Simulation summary

the reaction MoO2(acac)2(g) + 11 N2H4(g) → Mo(s) + 4 HCN(g) + 6 CO(g) + 18 NH3(g), acac: acetylacetonate by optB88-vdW//rev-vdW-DF2 (remark: this method missed its lab check, putting depositions too far uphill) -> electronic reaction energy ΔEr -2.17 eV, ΔrG at 200 °C, pi = 1 bar for every gas -15.27 eV, ΔrG at 300 °C, pi = 1 bar for every gas -17.71 eV, ΔrG at 400 °C, pi = 1 bar for every gas -20.14 eV
MoCl5(g) + 9/2 SiH4(g) -> MoSi2(s) + 5/2 SiCl2(g) + 9 H2(g) by RPBE//rev-vdW-DF2 (remark: this method missed its lab check, putting depositions too far uphill) -> electronic reaction energy ΔEr -1.12 eV, ΔrG at 200 °C, pi = 1 bar for every gas -4.81 eV, ΔrG at 300 °C, pi = 1 bar for every gas -5.49 eV, ΔrG at 400 °C, pi = 1 bar for every gas -6.20 eV
reaction Co(EtCp)2(g) + 28/3 O3(g) → Co(s) + 14 CO2(g) + 9 H2(g) by rev-vdW-DF2 (remark: this method missed its lab check, putting depositions too far uphill) -> electronic reaction energy ΔEr -66.93 eV, ΔrG at 200 °C, pi = 1 bar for every gas -75.62 eV, ΔrG at 300 °C, pi = 1 bar for every gas -77.19 eV, ΔrG at 400 °C, pi = 1 bar for every gas -78.76 eV
reaction Co(iPr-amd)2(g) + 2 SiH3CH3(g) → CoSi2(s) + 2 HiPr-amd(g) + C2H4(g) + 3 H2(g), HiPr-amd: N,N'-diisopropylacetamidine, iPr-amd: N,N'-diisopropylacetamidinate by optB88-vdW//rev-vdW-DF2 (remark: this method missed its lab check, putting depositions too far uphill) -> electronic reaction energy ΔEr -1.26 eV, ΔrG at 200 °C, pi = 1 bar for every gas -3.17 eV, ΔrG at 300 °C, pi = 1 bar for every gas -3.54 eV, ΔrG at 400 °C, pi = 1 bar for every gas -3.92 eV
reaction Ni(iPr-amd)2(g) + Al(CH3)3(g) → NiAl(s) + 2 CH3CH(CH3)NC(CH3)NC(CH3)CH3(g) + 3/2 C2H4(g) + 5/2 H2(g), iPr-amd: N,N'-diisopropylacetamidinate by r²SCAN+rVV10//rev-vdW-DF2 (remark: this method missed its lab check, putting depositions too far uphill) -> electronic reaction energy ΔEr 1.46 eV, ΔrG at 200 °C, pi = 1 bar for every gas -1.72 eV, ΔrG at 300 °C, pi = 1 bar for every gas -2.26 eV, ΔrG at 400 °C, pi = 1 bar for every gas -2.81 eV
reaction Ru(cymene)(chd)(g) → Ru(s) + cymene(g) + C6H6(g) + H2(g), chd: 1,3-cyclohexadiene, cymene: p-cymene by RPBE//rev-vdW-DF2 (remark: this method missed its lab check, putting depositions too far uphill) -> electronic reaction energy ΔEr -1.35 eV, ΔrG at 200 °C, pi = 1 bar for every gas -3.07 eV, ΔrG at 300 °C, pi = 1 bar for every gas -3.38 eV, ΔrG at 400 °C, pi = 1 bar for every gas -3.69 eV
reaction W((CH3)3CN)2(N(CH3)2)2(g) + CH3CH2OH(g) → W(s) + 2 CH3NCH2(g) + CH3CHO(g) + 2 CH3CN(g) + 4 CH4(g) by rev-vdW-DF2 (remark: this method missed its lab check, putting depositions too far uphill) -> electronic reaction energy ΔEr 3.80 eV, ΔrG at 200 °C, pi = 1 bar for every gas -2.01 eV, ΔrG at 300 °C, pi = 1 bar for every gas -3.07 eV, ΔrG at 400 °C, pi = 1 bar for every gas -4.12 eV
the reaction 5 MoH2Cp2(g) + 6 SiH2I2(g) → Mo5Si3(s) + 10 CpH(g) + 3 SiI4(g) + 6 H2(g) by optB88-vdW//rev-vdW-DF2 (remark: this method missed its lab check, putting depositions too far uphill) -> electronic reaction energy ΔEr -2.18 eV, ΔrG at 200 °C, pi = 1 bar for every gas -7.21 eV, ΔrG at 300 °C, pi = 1 bar for every gas -8.30 eV, ΔrG at 400 °C, pi = 1 bar for every gas -9.37 eV
reaction Ni(acac)2(g) + 5 Al(CH3)3(g) + 2 H2(g) → NiAl3(s) + 2 AlH2(acac)(g) + 15 CH3(g), acac: acetylacetonate by r²SCAN+rVV10//rev-vdW-DF2 (remark: this method missed its lab check, putting depositions too far uphill) -> electronic reaction energy ΔEr 20.10 eV, ΔrG at 200 °C, pi = 1 bar for every gas 12.96 eV, ΔrG at 300 °C, pi = 1 bar for every gas 11.73 eV, ΔrG at 400 °C, pi = 1 bar for every gas 10.53 eV
the reaction Pt(CH3)2(CO)2(g) + 1/2 CH3OH(g) → Pt(s) + 5/2 CO(g) + 2 CH4(g) by r²SCAN+rVV10//rev-vdW-DF2 (remark: this method missed its lab check, putting depositions too far uphill) -> electronic reaction energy ΔEr 0.03 eV, ΔrG at 200 °C, pi = 1 bar for every gas -1.92 eV, ΔrG at 300 °C, pi = 1 bar for every gas -2.29 eV, ΔrG at 400 °C, pi = 1 bar for every gas -2.65 eV
1:4:4 reaction of gaseous ZrF4, SiHCl3 and H2 yielding one formula unit of solid ZrSi2 plus 2 SiF2(g) and 12 HCl(g) by RPBE//rev-vdW-DF2 (remark: this method missed its lab check, putting depositions too far uphill) -> electronic reaction energy ΔEr 11.36 eV, ΔrG at 200 °C, pi = 1 bar for every gas 7.79 eV, ΔrG at 300 °C, pi = 1 bar for every gas 7.08 eV, ΔrG at 400 °C, pi = 1 bar for every gas 6.37 eV
reaction Ni(acac)2(g) + 13/11 SiH4(g) → Ni(s) + 13/11 SiH3OC(CH3)(CHC(CH3)(O))(g) + 4/11 CH3C(CH2)OH(g) + 13/11 C2H4(g) + 7/11 CO2(g), acac: acetylacetonate by RPBE//rev-vdW-DF2 (remark: this method missed its lab check, putting depositions too far uphill) -> electronic reaction energy ΔEr -0.01 eV, ΔrG at 200 °C, pi = 1 bar for every gas -1.06 eV, ΔrG at 300 °C, pi = 1 bar for every gas -1.27 eV, ΔrG at 400 °C, pi = 1 bar for every gas -1.49 eV